{"compound": "TiTaRu2", "space_group": "Cmmm", "system": "substitutional vanadium on the titanium site (site 2 of 2), 1 out of 6", "method": "r2SCAN", "density of states within about 0.4 eV of the Fermi level [states/eV per atom]": 0.829}
{"compound": "Y8Sb3PTe4", "space_group": "R-3m", "system": "neutral antimony-site vacancy, periodic cell with 32 atoms", "method": "r2SCAN+SOC", "density of states within about 0.4 eV of the Fermi level [states/eV per atom]": 0.438}
{"compound": "NbMoCoAl9", "space_group": "P312", "system": "Ga substituting for Al (site 3 of 4), 1 in 27", "method": "r2SCAN", "density of states within about 0.4 eV of the Fermi level [states/eV per atom]": 0.591}
{"compound": "fcc Au", "system": "substitutional hafnium, 1 out of 27", "method": "HSE06", "density of states within about 0.4 eV of the Fermi level [states/eV per atom]": 0.294}
{"compound": "HfTa3C2", "space_group": "P63/mmc", "system": "neutral C vacancy, 48-atom cell", "method": "HSE06", "density of states within about 0.4 eV of the Fermi level [states/eV per atom]": 0.463}
{"compound": "Fe2Ga2S5", "space_group": "P6_3/mmc", "method": "LDA", "remark": "not the ground state", "density of states within about 0.4 eV of the Fermi level [states/eV per atom]": 0.662, "spin polarisation near the Fermi level [%]": -64.71, "largest spin moment on one atom [μB]": 3.376}
{"compound": "SnSi3CGe3", "space_group": "R3m", "system": "substitutional gallium on the tin site, 1 out of 4", "method": "PBEsol", "density of states within about 0.4 eV of the Fermi level [states/eV per atom]": 0.112}
{"compound": "PdSe", "space_group": "R3m", "method": "PBEsol", "density of states within about 0.4 eV of the Fermi level [states/eV per atom]": 0.468}
{"compound": "Pd3InAs", "space_group": "P1", "system": "Hg substituting for In (site 1 of 2), 1 in 6", "method": "r2SCAN", "density of states within about 0.4 eV of the Fermi level [states/eV per atom]": 0.374}
{"compound": "Nb3S", "space_group": "C2", "system": "substitutional nitrogen on the sulfur site, 1 out of 8", "method": "N12", "density of states within about 0.4 eV of the Fermi level [states/eV per atom]": 0.666}
{"compound": "WMoGeSi3", "space_group": "P4/mmm", "system": "neutral Si vacancy (next to 4 Ge, 1 Mo, 1 Si and 4 W), 48-atom cell", "method": "PBEsol", "density of states within about 0.4 eV of the Fermi level [states/eV per atom]": 0.267}
{"compound": "AuCu2Sn3", "space_group": "R-3c", "system": "neutral tin-site vacancy, periodic cell with 24 atoms", "method": "r2SCAN", "density of states within about 0.4 eV of the Fermi level [states/eV per atom]": 0.347}
{"compound": "TaRhSi", "space_group": "Pnma", "method": "BEEF-vdW", "density of states within about 0.4 eV of the Fermi level [states/eV per atom]": 0.348}
{"compound": "LaScPd2", "space_group": "P4/mmm", "system": "neutral lanthanum-site vacancy, periodic cell with 32 atoms", "method": "r2SCAN+SOC", "density of states within about 0.4 eV of the Fermi level [states/eV per atom]": 0.699}
{"compound": "Zr2PdAl3", "space_group": "R-3m", "system": "substitutional niobium on the zirconium site, 1 out of 8", "method": "r2SCAN+SOC", "density of states within about 0.4 eV of the Fermi level [states/eV per atom]": 0.781}
{"compound": "Sr2IrAuIn4", "space_group": "Amm2", "system": "neutral gold-site vacancy, periodic cell with 32 atoms", "method": "r2SCAN", "density of states within about 0.4 eV of the Fermi level [states/eV per atom]": 0.469}
{"compound": "TiMo3Se7Te", "space_group": "P1", "system": "neutral oxygen interstitial, periodic cell with 24 atoms", "method": "rVV10", "remark": "doubtful: the average over energy may be far from the value at the Fermi level itself, and can even change the other way", "density of states within about 0.4 eV of the Fermi level [states/eV per atom]": 0.209}
{"compound": "W3Ru3Pt2", "space_group": "Pmmm", "system": "neutral platinum-site vacancy, periodic cell with 32 atoms", "method": "r2SCAN+SOC", "density of states within about 0.4 eV of the Fermi level [states/eV per atom]": 0.652}
{"compound": "Y5Si3", "space_group": "P63/mcm", "system": "Na substituting for Y (15-fold site), 1 in 20", "method": "HSE03", "density of states within about 0.4 eV of the Fermi level [states/eV per atom]": 0.489}
{"compound": "Sn6As2Se3S", "space_group": "P-1", "system": "neutral arsenic-site vacancy, periodic cell with 36 atoms", "method": "PBEsol", "density of states within about 0.4 eV of the Fermi level [states/eV per atom]": 0.339}
{"compound": "VIrCoGa", "space_group": "F-43m", "system": "neutral V vacancy, 32-atom cell", "method": "r2SCAN", "density of states within about 0.4 eV of the Fermi level [states/eV per atom]": 0.454, "spin polarisation near the Fermi level [%]": 58.75, "net spin moment of the cell [μB]": 11.05, "largest spin moment on one atom [μB]": 1.526}
{"compound": "Ti3AuC", "space_group": "Pm-3m", "system": "Si substituting for C, 1 in 8", "method": "MS-B86bl", "density of states within about 0.4 eV of the Fermi level [states/eV per atom]": 0.705}
{"compound": "Ba5Sn2Bi", "space_group": "Fmmm", "system": "substitutional phosphorus on the bismuth site, 1 out of 4", "method": "r2SCAN", "density of states within about 0.4 eV of the Fermi level [states/eV per atom]": 0.469}
{"compound": "HfIr3B4", "space_group": "P6_3/m", "method": "PBEsol", "density of states within about 0.4 eV of the Fermi level [states/eV per atom]": 0.264}
{"compound": "Zr2PtSi2", "space_group": "Immm", "method": "HSE06", "density of states within about 0.4 eV of the Fermi level [states/eV per atom]": 0.419}
{"compound": "Hf2Se3", "space_group": "R-3", "system": "S substituting for Se, 16.7% S", "method": "r2SCAN", "density of states within about 0.4 eV of the Fermi level [states/eV per atom]": 0.386}
{"compound": "Nb4PtRh11", "space_group": "I4/mmm", "method": "HSE06", "remark": "doubtful: the average over energy may be far from the value at the Fermi level itself, and can even change the other way", "density of states within about 0.4 eV of the Fermi level [states/eV per atom]": 0.416}
{"compound": "CoPdNi10", "space_group": "Imm2", "system": "neutral cobalt on the nickel site (site 4 of 7), periodic cell with 36 atoms", "method": "r2SCAN+rVV10", "density of states within about 0.4 eV of the Fermi level [states/eV per atom]": 1.272, "spin polarisation near the Fermi level [%]": -76.52, "net spin moment of the cell [μB]": 29.76, "largest spin moment on one atom [μB]": 2.076}
{"compound": "Cr4Fe5", "space_group": "I4/mmm", "system": "V substituting for Cr, 1 in 12", "method": "PBEsol", "density of states within about 0.4 eV of the Fermi level [states/eV per atom]": 1.005, "spin polarisation near the Fermi level [%]": 13.34, "largest spin moment on one atom [μB]": 2.090}
{"compound": "CaCu4In", "space_group": "F-43m", "system": "Zr substituting for Ca, 1 in 4", "method": "r2SCAN+SOC", "density of states within about 0.4 eV of the Fermi level [states/eV per atom]": 0.339}
{"compound": "LaYInGa", "space_group": "P4mm", "method": "HSE06", "density of states within about 0.4 eV of the Fermi level [states/eV per atom]": 0.447}
{"compound": "Nb5MoSn2", "space_group": "P-4m2", "method": "SG4", "density of states within about 0.4 eV of the Fermi level [states/eV per atom]": 1.024}